Calculated properties

HSE06 predicts that Ce2PbBr8 (space group No. 12) has a computed band gap E_g of 3.6 eV.
r²SCAN gives Rh2La3 (space group No. 164) an interband imaginary permittivity ε″ at 0.5 eV of 45, an interband imaginary permittivity ε″ at 0.75 eV of 33, an interband imaginary permittivity ε″ at 1 eV of 26, an interband imaginary permittivity ε″ at 1.25 eV of 23, an interband imaginary permittivity ε″ at 1.5 eV of 19 and an interband imaginary permittivity ε″ at 2 eV of 19.
r2SCAN+U+rVV10 gives LiNiCl4 (space group P-1) a ⟨μ_spin(Ni)⟩ including induced moments of 1 μB.
r2SCAN+U gives BaCo(SeO4)2 (space group R-3) a volume of 14 Å3/atom.